Calculated properties

| Formula | Symmetry | Case | Theory | Remark | Result |
|---|---|---|---|---|---|
| Si$_2$N$_2$O | Cmc2$_1$ | substitutional Al impurity at the Si site adjacent to a substitutional Al impurity at the Si site, most stable geometry for each charge state | HSE06 hybrid DFT | the supercell may bias an open shell's anisotropy; not checked against measurements | lowest principal value of the elastic dipole (positive if it expands the crystal) (charge 0) 7.3 eV; middle principal value of the elastic dipole (positive if it expands the crystal) (charge 0) 12.5 eV; highest principal value of the elastic dipole (positive if it expands the crystal) (charge 0) 16.7 eV |
| diamond cubic Si | Fd-3m | Te on Si's site next to Te on Si's site, in its lowest form at each charge | DD-r2SCAN | - | lowest principal value of the elastic dipole (positive if it expands the crystal) (charge +2, Fermi level at the valence band top) 14.0 eV; middle principal value of the elastic dipole (positive if it expands the crystal) (charge +2, Fermi level at the valence band top) 14.0 eV; highest principal value of the elastic dipole (positive if it expands the crystal) (charge +2, Fermi level at the valence band top) 21.2 eV |
| zircon-type HfSiO$_4$ | - | substitutional P impurity at the Si site adjacent to a substitutional Ti impurity at the Hf site, most stable geometry for each charge state | DD-r2SCAN | the supercell may bias an open shell's anisotropy; not checked against measurements | lowest principal value of the elastic dipole (positive if it expands the crystal) (charge 0) -7.5 eV; middle principal value of the elastic dipole (positive if it expands the crystal) (charge 0) -4.5 eV; highest principal value of the elastic dipole (positive if it expands the crystal) (charge 0) -4.3 eV |
| hexagonal La$_2$O$_3$ | P-3m1 | substitutional Zr impurity at the La site adjacent to a La vacancy defect, most stable geometry for each charge state | r2SCAN meta-GGA | the supercell may bias an open shell's anisotropy; not checked against measurements | lowest principal value of the elastic dipole (positive if it expands the crystal) (charge -3, Fermi level at the valence band top) -1.6 eV; middle principal value of the elastic dipole (positive if it expands the crystal) (charge -3, Fermi level at the valence band top) 7.9 eV; highest principal value of the elastic dipole (positive if it expands the crystal) (charge -3, Fermi level at the valence band top) 9.3 eV |